According to HSE06, N-site O (O<sub>N</sub>) in β-trisilicon tetranitride [P6<sub>3</sub>/m] (charge -2, spin 1/2, on the N site with 3 Si at a mean 1.74 Å, about C1 symmetry, nucleus: N with 3 Si at 1.73 to 1.78 Å, 1.78 Å from the atom with the most spin) (remark: this charge is never the stable one) has an isotropic hyperfine parameter A<sub>iso</sub> of ¹⁴N of 42.3 MHz, a nitrogen-14 anisotropic hyperfine parameter (A∥ − a)/2 of 2.05 MHz, a ¹⁴N nuclear quadrupole coupling constant of -2.16 MHz, a η of 0.20, an atomic spin population (Voronoi partitioning) of 0.060 electrons and a PAW-sphere s spin population of the atom of 0.013 electrons.